Computed values

formula & space group & system & functional & remark & result \\
\hline
orthorhombic GdCrO$_{3}$ & - & - & GGA-PBEsol & not the ground state & magnetization M 2.00 μ_B/atom \\
Mg1 S1 Se1 Zn1 & #186 & - & GGA-PBEsol & - & calculated maximum gap around the Fermi energy 1.907 eV; calculated occupied-unoccupied gap 1.907 eV \\
As2 Ge1 Te4 & #166 & titanium dopant on a germanium site, 1 out of 4 & HSE & doubtful: the moment doesn't fit the electron count, so bands are partly filled on this k-mesh & calculated maximum gap around the Fermi energy 0.549 eV; calculated occupied-unoccupied gap 0.000 eV; net spin magnetic moment per cell 1 μ_B; largest atomic spin magnetic moment 0.959 μ_B \\
Fe3 Ni4 Pd1 & #65 & - & optPBE-vdW & - & calculated energy gap 0.00 eV \\
Cd1 Mg2 Se3 & #9 & iodine dopant on a selenium site (site 2 of 3), 1 out of 18 & HLE17 & - & calculated maximum gap around the Fermi energy 2.679 eV; calculated occupied-unoccupied gap 0.000 eV \\
La2CuSi2 & C2/m & (010) surface, 6.3 Å film & PET-OMAD-S (machine-learned potential) & - & surface formation energy 1.18 J/m² \\
Br1 In1 O4 Sb2 & #123 & iodine dopant on a bromine site, 1 out of 4 & LDA & doubtful: it includes the strain energy of another functional's geometry & ΔE$_{sub}$ 0.62 eV \\
N3 Sc1 Y2 & #71 & (010) face, 7.1-Å-thick slab & MS-PBEl & doubtful: it includes the strain energy of another functional's geometry & surface formation energy 1.00 J/m² \\